First-principles data

r2SCAN meta-GGA gives IrPtZn$_4$Ge$_2$ (No. 187) a permittivity at 633 nm (ε1) of 6.3 and a permittivity at 633 nm (ε2) of 18.

r2SCAN+rVV10 predicts that C10H18P2Sn (C2/c) has a volume of 9.8 Å³/atom.

HSE06 hybrid DFT gives PdTe2 (P-3m1) a calculated band gap with spin-orbit coupling of 0.00 eV. Experiment gives it a band gap of 0 eV (C6, a metal, no gap).

r2SCAN meta-GGA gives TlDy$_2$CuS$_4$ (No. 63) an electron effective mass of 0.64 m_e.

r2SCAN+rVV10 predicts that Cs2Ni2PdS4 (Fmmm) has an electron mass (along b) of 0.59 m_e, an electron mass (along a) of 2.7 m_e and an electron mass (along c) of 2.7 m_e.

r2SCAN meta-GGA predicts that TiSbS$_2$ (No. 15) has a states at Fermi level with spin-orbit coupling of 0.49 per eV per atom.

r2SCAN meta-GGA gives Ca$_3$CuIn$_3$Sn$_2$ (No. 189) a reflectance (450 nm) of 53 %, a reflectance (550 nm) of 58 %, a reflectance (633 nm) of 65 % and a reflectance (650 nm) of 65 %.

r2SCAN meta-GGA gives ZrV$_4$Mn$_5$ (No. 123) a permittivity at 633 nm (ε1) of 4.4 and a permittivity at 633 nm (ε2) of 18.

r2SCAN meta-GGA predicts that BaCuCrSe3 (P21/m) has a volume of 23.4 Å³/atom.

r2SCAN+rVV10 predicts that Ba8Bi4OF2 (I4/mmm) has a nearest neighbours (Ba–O) of 2.61 Å, a nearest neighbours (Ba–F) of 2.64 Å, a nearest neighbours (Ba–Bi) of 3.54 Å and a nearest neighbours (Bi–F) of 3.55 Å.

r2SCAN meta-GGA predicts that V2RhPt5 (Amm2) has a nearest neighbours (Pt–Pt) of 2.68 Å, a nearest neighbours (V–Pt) of 2.71 Å and a nearest neighbours (V–Rh) of 2.71 Å.

r2SCAN meta-GGA predicts that NaGa(SO$_4$)$_2$ (No. 12) has a field gradient Vzz (Na) of -0.97 ×10²¹ V/m², a field gradient's asymmetry (Na) of 0.61, a quadrupole coupling size (Na) of 2.44 MHz, a highest NQR line (Na) of 1.29 MHz, a field gradient Vzz (Ga) of -1.95 ×10²¹ V/m² and a field gradient's asymmetry (Ga) of 0.72.